tetragonal SrCuO₂, uniaxial [110] strain of +3.6%, laterally clamped by PBEsol → λ_ep 0.176, mean free path of electrons at 300 K 14.75 nm
hexagonal Zr₄RuAlC₂ (P6̄m2) by LDA → electronic density of states near the Fermi level (within about 0.2 eV) 0.611 states/eV per atom
orthorhombic NiBiTe (Pmn2₁) by PBEsol → E_form -0.2 eV per atom
orthorhombic Al₂TaNbO₈ (Imm2) by r²SCAN → volume 10 Å3/atom
RuB (P-6m2), +2.4% biaxial strain in the (11-20) plane by r²SCAN → electronic density of states near the Fermi level (within about 0.2 eV) 0.271 states/eV per atom, mean carrier speed at the Fermi energy 6.734 10⁵ m/s, E_strain 24.94 meV atom⁻¹, average of the two in-plane principal stresses (tension taken as positive) 15.96 GPa
tetragonal Ga₇NSb₆ (I4̄m2), with the lattice vectors of Ga₇NAs₆ by PBEsol → frequency of the lowest Γ-point optical mode (negative values denote imaginary frequencies) -44.22 cm⁻¹
tetragonal YPt₃P (I4mm) by HSE06 → volume 17 Å3/atom
monoclinic CaV₂O₆ (C2/m) by TPSSh → computed band gap 3.9 eV